DFT results

| compound | space group | case | theory | near-Fermi-level density of states (DOS, window half-width ≈ 0.2 eV) [states/eV per atom] | elastic strain energy [meV atom⁻¹] | average of the two in-plane principal stresses (tension taken as positive) [GPa] |
|---|---|---|---|---|---|---|
| monoclinic Hf2NiSi2 | No. 12 | -1.2% biaxial strain in the (001) plane | r²SCAN | 0.495 | 4.358 | -3.977 |